Calculated properties

Calculations on a strontium substitutional on magnesium in MgCa₂O₃ (No. 164) with the study of a defect in DD-RSH-CAM (with r²SCAN's lattice and size correction) yield a DD-RSH-CAM donor ionization energy of 6.44 eV, a defect acceptor level above the VBM (DD-RSH-CAM) of 7.13 eV and a distance of the deepest charge transition level from the closer band edge, calculated with DD-RSH-CAM of 1.14 eV.